Relaxed structures from a DFT study of interstitial C at the Si core of the 90° Shockley partial in SiC (F-43m)

They can include metastable forms and reference structures, such as a clean host or a free molecule. Learned potentials proposed many of the starting structures, and made any amorphous part.

The defect in the dipole's cell (C289Si288), relaxed in r2SCAN:
577
Lattice="15.0888 -15.1411 0.0158 16.9147 15.1411 -0.0209 0 0 12.3218" pbc="T T T"
C 12.056 -10.412 0.01
Si 13.839 -9.775 0.009
Si 19.157 -9.757 0.011
C 8.441 -7.882 0.017
C 13.822 -7.879 0.009
C 19.142 -7.881 0.011
Si 15.607 -7.254 0.008
Si 20.909 -7.263 0.013
Si 10.234 -7.227 0.014
C 15.64 -5.362 0.009
C 20.927 -5.388 0.013
C 10.256 -5.306 0.012
Si 22.698 -4.787 0.026
Si 6.595 -4.7 0.012
Si 12.077 -4.7 0.014
Si 17.429 -4.738 0.007
C 22.751 -2.902 0.026
C 27.843 -2.914 0.005
C 12.174 -2.806 0.02
C 17.534 -2.848 0.003
Si 14.019 -2.192 0.012
C 14.288 -0.309 0.011
C 16.282 2.212 0.001
C 27.272 2.159 0.003
C 11.06 2.329 0.004
Si 18.083 2.841 -0.004
Si 12.819 2.893 0.009
C 18.155 4.731 0.002
C 23.551 4.68 0.027
C 12.864 4.761 0.01
Si 25.353 5.332 0.004
Si 9.348 5.393 -0.005
Si 14.629 5.376 0.006
Si 19.952 5.351 0.005
C 9.341 7.246 0.001
C 19.965 7.248 0.001
C 14.633 7.254 0.007
Si 11.104 7.857 0.023
Si 16.398 7.885 0
Si 21.754 7.882 0.006
C 11.08 9.718 0.049
C 16.357 9.772 -0.007
C 21.725 9.783 -0.007
Si 12.826 10.358 0.005
Si 18.12 10.403 -0.011
Si 23.547 2.755 0.064
Si 24.521 -2.322 0.17
Si 10.861 0.484 0.17
C 25.056 -0.499 0.603
Si 8.648 0.507 1.084
C 26.591 -0.492 1.313
C 13.058 -12.934 1.542
Si 14.821 -12.297 1.544
C 14.742 -10.406 1.546
C 20.048 -10.398 1.541
Si 16.511 -9.775 1.547
C 16.492 -7.887 1.547
Si 18.263 -7.258 1.549
C 18.291 -5.374 1.547
C 7.537 -5.305 1.55
Si 9.342 -4.62 1.535
C 20.147 -2.873 1.542
C 3.799 -2.839 1.541
C 9.369 -2.658 1.491
Si 16.692 -2.205 1.542
C 22.171 -0.384 1.489
C 5.275 -0.301 1.518
C 16.944 -0.319 1.524
Si 3.47 0.321 1.524
Si 18.765 0.309 1.498
Si 30.177 0.312 1.505
C 3.281 2.215 1.524
C 13.655 2.231 1.548
C 18.965 2.197 1.529
C 8.482 2.34 1.459
Si 26.272 2.729 1.55
Si 20.799 2.801 1.533
Si 5.02 2.863 1.518
Si 15.432 2.854 1.543
Si 10.219 2.963 1.533
C 15.499 4.74 1.545
C 20.848 4.704 1.542
C 26.245 4.667 1.538
C 10.23 4.809 1.543
Si 6.712 5.377 1.529
Si 17.277 5.367 1.541
C 22.664 7.244 1.548
C 17.287 7.256 1.54
Si 13.75 7.879 1.549
Si 19.066 7.882 1.539
C 13.712 9.754 1.548
C 19.028 9.775 1.531
Si 15.461 10.397 1.534
Si 20.806 10.409 1.532
C 15.368 12.282 1.52
Si 17.107 12.928 1.516
C 16.892 14.82 1.508
Si 11.131 -9.799 1.552
C 11.126 -7.879 1.552
C 21.783 -7.9 1.551
Si 23.547 -7.294 1.555
Si 7.542 -7.232 1.558
Si 12.926 -7.247 1.551
C 23.541 -5.446 1.562
C 12.958 -5.345 1.555
Si 20.065 -4.758 1.55
Si 25.289 -4.835 1.627
Si 14.765 -4.727 1.551
C 14.872 -2.834 1.552
Si 21.922 -2.274 1.555
Si 26.963 -2.327 1.553
Si 5.583 -2.189 1.554
Si 11.296 -2.125 1.554
C 11.738 -0.271 1.605
Si 13.498 0.341 1.566
Si 22.655 5.325 1.566
Si 11.997 5.393 1.55
C 11.992 7.253 1.559
C 25.261 -2.993 1.715
C 24.386 2.106 1.655
Si 23.92 0.232 1.868
C 7.92 -0.233 2.624
Si 8.446 -2.026 3.043
C 29.279 -0.335 3.004
Si 21.341 0.267 3.02
Si 27.403 0.267 2.96
Si 6.164 0.374 3.011
Si 7.635 2.874 3.045
C 15.728 -12.929 3.08
Si 17.482 -12.296 3.079
C 12.052 -10.419 3.087
C 17.404 -10.41 3.083
Si 13.836 -9.78 3.085
Si 19.161 -9.777 3.081
C 8.439 -7.887 3.096
C 13.822 -7.884 3.087
C 19.137 -7.901 3.085
Si 15.606 -7.256 3.086
Si 20.898 -7.283 3.086
Si 10.228 -7.221 3.088
C 15.641 -5.365 3.087
C 20.903 -5.423 3.089
C 10.24 -5.288 3.083
Si 22.668 -4.847 3.095
Si 6.61 -4.684 3.096
Si 12.065 -4.692 3.093
Si 17.428 -4.738 3.086
C 22.674 -3.021 3.091
C 27.847 -2.9 3.1
C 6.562 -2.793 3.093
C 12.147 -2.794 3.099
C 17.531 -2.849 3.083
Si 2.865 -2.212 3.077
Si 14.014 -2.184 3.093
Si 19.323 -2.226 3.08
C 2.639 -0.319 3.064
C 14.321 -0.303 3.101
C 19.547 -0.338 3.058
Si 0.835 0.319 3.06
Si 16.118 0.324 3.081
Si 10.921 0.433 3.116
C 5.905 2.247 3.055
C 16.294 2.213 3.079
C 21.661 2.153 3.097
C 27.247 2.165 3.062
C 11.057 2.312 3.078
Si 18.092 2.839 3.074
Si 29.036 2.821 3.056
Si 12.821 2.892 3.084
C 18.16 4.73 3.079
C 23.547 4.677 3.128
C 7.605 4.755 3.069
C 12.866 4.765 3.09
Si 19.955 5.349 3.082
Si 25.353 5.327 3.085
Si 9.351 5.404 3.079
Si 14.633 5.378 3.086
C 19.967 7.248 3.079
C 9.339 7.256 3.087
C 14.635 7.256 3.087
Si 11.109 7.854 3.105
Si 16.399 7.887 3.081
Si 21.757 7.883 3.084
C 11.089 9.705 3.131
C 16.358 9.773 3.075
C 21.731 9.786 3.072
Si 12.826 10.363 3.094
Si 18.121 10.403 3.07
C 18.022 12.292 3.058
Si 14.464 12.919 3.052
Si 23.535 2.756 3.184
Si 24.354 -2.347 3.267
C 9.256 -0.228 3.423
C 23.843 -0.514 3.731
C 22.304 -0.504 4.406
C 26.733 -0.379 4.544
C 13.045 -12.937 4.616
Si 14.817 -12.301 4.618
C 14.738 -10.409 4.624
C 20.051 -10.395 4.619
Si 11.15 -9.778 4.628
Si 16.509 -9.778 4.621
C 11.137 -7.869 4.624
C 16.489 -7.89 4.625
C 21.783 -7.89 4.626
Si 18.26 -7.261 4.622
Si 23.548 -7.282 4.642
Si 7.536 -7.244 4.638
Si 12.931 -7.243 4.626
C 18.286 -5.38 4.626
C 23.543 -5.428 4.648
C 7.529 -5.329 4.635
C 12.963 -5.345 4.625
Si 20.059 -4.771 4.625
Si 9.332 -4.663 4.638
Si 14.767 -4.727 4.626
C 20.133 -2.896 4.623
C 3.8 -2.838 4.62
C 14.876 -2.836 4.627
C 9.336 -2.741 4.644
Si 21.904 -2.33 4.613
Si 26.958 -2.27 4.63
Si 5.58 -2.193 4.604
Si 16.693 -2.204 4.624
Si 11.264 -2.128 4.638
C 5.316 -0.294 4.572
C 16.941 -0.318 4.624
Si 3.497 0.325 4.586
Si 13.496 0.349 4.643
Si 18.744 0.313 4.605
Si 30.157 0.311 4.561
C 3.288 2.216 4.6
C 13.662 2.238 4.627
C 18.952 2.202 4.619
C 8.487 2.332 4.648
Si 20.778 2.815 4.622
Si 26.342 2.808 4.635
Si 5.024 2.865 4.593
Si 15.441 2.856 4.62
Si 10.239 2.972 4.618
C 15.504 4.743 4.625
C 20.84 4.713 4.628
C 26.281 4.711 4.621
C 10.233 4.812 4.622
Si 22.647 5.333 4.649
Si 6.712 5.387 4.599
Si 12.003 5.397 4.632
Si 17.282 5.367 4.621
C 22.658 7.245 4.63
C 11.994 7.255 4.643
C 17.29 7.257 4.621
Si 13.754 7.879 4.629
Si 19.069 7.882 4.619
C 13.717 9.75 4.628
C 19.03 9.776 4.612
Si 15.463 10.401 4.614
Si 20.808 10.409 4.609
C 15.369 12.289 4.598
Si 17.11 12.931 4.594
C 16.893 14.823 4.568
Si 25.299 -4.823 4.686
C 25.276 -2.972 4.74
C 11.703 -0.25 4.667
C 24.56 2.141 4.74
Si 24.989 0.259 4.951
Si 8.802 0.546 4.965
Si 8.304 -2.186 6.147
C 2.659 -0.31 6.139
C 19.634 -0.341 6.106
C 29.362 -0.337 6.116
Si 0.833 0.32 6.134
Si 21.513 0.257 6.05
Si 27.569 0.265 6.076
Si 6.044 0.357 6.149
C 21.692 2.154 6.139
C 5.891 2.251 6.146
Si 29.048 2.832 6.148
Si 7.591 2.963 6.143
C 18.03 12.3 6.14
Si 14.47 12.911 6.138
C 15.722 -12.928 6.155
Si 17.475 -12.293 6.152
C 12.056 -10.412 6.168
C 17.404 -10.404 6.158
Si 13.839 -9.776 6.166
Si 19.158 -9.756 6.151
C 8.441 -7.889 6.179
C 13.822 -7.88 6.167
C 19.142 -7.88 6.159
Si 15.607 -7.254 6.166
Si 20.908 -7.258 6.164
Si 10.237 -7.241 6.167
C 15.641 -5.363 6.168
C 20.927 -5.384 6.169
C 10.262 -5.332 6.159
Si 22.698 -4.786 6.186
Si 6.591 -4.713 6.17
Si 12.076 -4.708 6.164
Si 17.429 -4.737 6.166
C 22.751 -2.901 6.186
C 27.844 -2.912 6.166
C 6.509 -2.822 6.17
C 12.173 -2.811 6.158
C 17.534 -2.847 6.164
Si 2.876 -2.203 6.159
Si 14.022 -2.192 6.165
Si 19.334 -2.224 6.155
C 7.767 -0.323 6.19
C 14.309 -0.308 6.177
Si 16.103 0.324 6.162
Si 10.964 0.543 6.195
C 16.287 2.214 6.164
C 27.272 2.159 6.162
C 11.102 2.383 6.169
Si 18.087 2.842 6.159
Si 23.547 2.754 6.226
Si 12.855 2.921 6.168
C 18.157 4.732 6.164
C 23.55 4.677 6.19
C 7.585 4.806 6.153
C 12.88 4.782 6.171
Si 25.353 5.328 6.166
Si 9.351 5.406 6.162
Si 14.642 5.389 6.167
Si 19.953 5.351 6.166
C 19.964 7.248 6.163
C 9.342 7.254 6.167
C 14.64 7.264 6.169
Si 11.107 7.863 6.185
Si 16.404 7.892 6.161
Si 21.753 7.879 6.166
C 11.081 9.723 6.211
C 16.362 9.778 6.156
C 21.722 9.78 6.156
Si 12.827 10.361 6.167
Si 18.126 10.409 6.151
Si 24.521 -2.322 6.331
C 25.056 -0.498 6.764
C 26.591 -0.491 7.473
Si 8.689 0.517 7.51
C 9.402 -2.752 7.641
C 13.059 -12.933 7.699
Si 14.822 -12.296 7.699
C 14.743 -10.405 7.704
C 20.034 -10.365 7.688
Si 11.133 -9.803 7.712
Si 16.511 -9.774 7.701
C 11.129 -7.886 7.711
C 16.493 -7.887 7.705
C 21.775 -7.873 7.706
Si 18.264 -7.257 7.703
Si 23.546 -7.285 7.718
Si 7.543 -7.238 7.721
Si 12.927 -7.25 7.71
C 18.291 -5.374 7.705
C 23.541 -5.44 7.724
C 7.544 -5.306 7.71
C 12.959 -5.346 7.711
Si 20.065 -4.756 7.709
Si 9.363 -4.676 7.682
Si 14.766 -4.728 7.709
C 20.147 -2.872 7.703
C 3.815 -2.821 7.711
C 14.87 -2.835 7.711
Si 21.922 -2.273 7.716
Si 26.964 -2.326 7.714
Si 11.312 -2.154 7.683
Si 16.691 -2.207 7.703
Si 5.593 -2.148 7.717
C 22.171 -0.384 7.652
C 5.288 -0.259 7.729
C 11.685 -0.272 7.721
C 16.938 -0.32 7.695
Si 3.466 0.338 7.699
Si 13.481 0.342 7.708
Si 18.763 0.308 7.664
Si 30.18 0.314 7.658
C 3.262 2.227 7.681
C 13.654 2.229 7.709
C 18.964 2.197 7.693
C 8.463 2.333 7.667
Si 26.273 2.727 7.711
Si 20.798 2.802 7.696
Si 4.98 2.908 7.667
Si 15.435 2.853 7.706
Si 10.226 2.96 7.706
C 15.5 4.74 7.707
C 20.848 4.706 7.705
C 26.246 4.665 7.699
C 10.225 4.803 7.709
Si 22.656 5.325 7.728
Si 6.694 5.417 7.681
Si 11.998 5.391 7.712
Si 17.28 5.369 7.704
C 22.665 7.247 7.71
C 11.99 7.251 7.722
C 17.291 7.259 7.703
Si 13.75 7.879 7.71
Si 19.071 7.889 7.701
C 13.713 9.754 7.71
C 19.036 9.784 7.695
Si 15.462 10.398 7.696
Si 20.815 10.425 7.693
C 15.369 12.284 7.68
Si 17.109 12.931 7.675
C 16.899 14.823 7.653
Si 25.29 -4.832 7.789
C 24.387 2.106 7.817
C 25.262 -2.991 7.877
Si 23.921 0.232 8.03
C 9.137 -0.288 9.101
Si 27.404 0.267 9.119
C 15.716 -12.927 9.24
Si 17.465 -12.287 9.242
C 12.054 -10.419 9.249
C 17.398 -10.403 9.244
Si 13.837 -9.78 9.246
Si 19.151 -9.761 9.242
C 13.822 -7.883 9.249
C 19.133 -7.89 9.246
Si 15.608 -7.257 9.247
Si 20.894 -7.27 9.248
C 15.641 -5.366 9.249
C 10.253 -5.306 9.245
Si 17.429 -4.74 9.247
C 17.531 -2.852 9.245
C 6.64 -2.665 9.245
Si 2.858 -2.201 9.239
Si 19.323 -2.228 9.242
Si 8.596 -2.124 9.207
C 2.604 -0.31 9.22
C 19.547 -0.339 9.221
C 29.282 -0.334 9.16
Si 0.814 0.322 9.215
Si 16.092 0.324 9.245
Si 21.341 0.266 9.182
C 11.027 2.247 9.238
C 16.286 2.211 9.244
C 27.248 2.165 9.222
C 5.82 2.365 9.215
Si 18.09 2.839 9.237
Si 29.038 2.821 9.217
Si 12.801 2.863 9.248
Si 7.57 2.976 9.202
C 18.161 4.733 9.241
C 7.58 4.819 9.213
Si 25.354 5.326 9.247
Si 9.346 5.408 9.245
Si 14.623 5.367 9.247
Si 19.959 5.355 9.244
C 14.629 7.247 9.248
C 9.34 7.258 9.249
C 19.976 7.261 9.24
Si 16.396 7.883 9.242
Si 21.771 7.901 9.245
C 16.356 9.77 9.236
C 21.758 9.826 9.234
Si 18.12 10.404 9.232
C 18.018 12.293 9.219
Si 14.464 12.919 9.212
C 8.442 -7.887 9.258
Si 10.235 -7.232 9.251
C 20.902 -5.415 9.251
Si 22.667 -4.843 9.257
Si 12.073 -4.698 9.251
Si 6.648 -4.643 9.252
C 22.674 -3.018 9.252
C 27.846 -2.9 9.261
C 12.151 -2.792 9.257
Si 14.011 -2.191 9.253
C 14.264 -0.304 9.268
Si 10.881 0.364 9.277
Si 5.989 0.51 9.312
C 21.661 2.154 9.258
Si 23.536 2.756 9.346
C 12.851 4.741 9.25
C 23.548 4.679 9.289
Si 11.108 7.853 9.267
C 11.089 9.704 9.292
Si 12.825 10.362 9.256
Si 24.355 -2.346 9.429
C 23.844 -0.513 9.893
Si 8.084 0.531 10.367
C 22.305 -0.504 10.567
C 26.736 -0.379 10.705
Si 30.151 0.31 10.723
C 8.437 2.33 10.71
C 16.88 14.823 10.729
C 13.041 -12.937 10.779
Si 14.812 -12.3 10.783
C 14.738 -10.408 10.788
C 20.032 -10.365 10.792
Si 11.151 -9.777 10.792
Si 16.508 -9.777 10.788
C 11.137 -7.866 10.792
C 16.49 -7.889 10.789
C 21.778 -7.876 10.789
Si 18.261 -7.261 10.789
Si 23.547 -7.279 10.804
Si 7.542 -7.234 10.798
Si 12.932 -7.241 10.79
C 18.286 -5.381 10.79
C 23.543 -5.426 10.809
C 7.544 -5.304 10.793
C 12.962 -5.341 10.791
Si 20.059 -4.771 10.79
Si 25.299 -4.823 10.847
Si 9.357 -4.663 10.797
Si 14.768 -4.727 10.79
C 20.134 -2.897 10.786
C 3.8 -2.835 10.774
C 14.873 -2.836 10.79
C 9.395 -2.736 10.798
Si 21.904 -2.33 10.775
Si 26.958 -2.27 10.791
Si 16.69 -2.207 10.785
Si 5.568 -2.147 10.775
Si 11.285 -2.149 10.824
C 5.143 -0.282 10.771
C 16.928 -0.32 10.781
Si 3.402 0.331 10.773
Si 13.426 0.344 10.822
Si 18.738 0.312 10.764
C 3.254 2.227 10.77
C 13.638 2.224 10.791
C 18.95 2.202 10.78
Si 15.426 2.848 10.784
Si 20.778 2.816 10.783
Si 26.344 2.808 10.796
Si 4.977 2.909 10.774
Si 10.195 2.905 10.772
C 15.494 4.735 10.786
C 20.841 4.717 10.788
C 26.282 4.711 10.782
C 10.217 4.77 10.778
Si 22.649 5.338 10.809
Si 6.698 5.408 10.766
Si 11.986 5.374 10.793
Si 17.277 5.364 10.782
C 11.986 7.239 10.803
C 17.288 7.254 10.781
C 22.663 7.255 10.79
Si 13.747 7.869 10.79
Si 19.069 7.883 10.78
C 13.713 9.743 10.788
C 19.032 9.777 10.771
Si 15.458 10.396 10.775
Si 20.811 10.418 10.772
C 15.364 12.285 10.758
Si 17.103 12.929 10.754
C 25.276 -2.972 10.901
C 11.568 -0.264 10.876
C 24.561 2.141 10.901
Si 24.99 0.26 11.112
C 7.773 -0.281 11.99
Si 21.514 0.257 12.209
Si 27.569 0.265 12.239
C 15.715 -12.929 12.324
Si 17.468 -12.291 12.328
C 17.401 -10.403 12.329
C 6.515 -2.809 12.319
Si 2.862 -2.206 12.32
Si 19.333 -2.224 12.316
Si 8.3 -2.117 12.26
C 2.599 -0.316 12.32
C 19.633 -0.342 12.263
C 29.362 -0.338 12.281
Si 0.805 0.318 12.308
Si 6.014 0.343 12.269
Si 16.091 0.323 12.317
C 5.881 2.245 12.287
C 21.693 2.155 12.298
Si 29.047 2.832 12.312
Si 7.593 2.941 12.269
C 7.582 4.793 12.295
C 18.02 12.292 12.297
Si 14.469 12.909 12.3
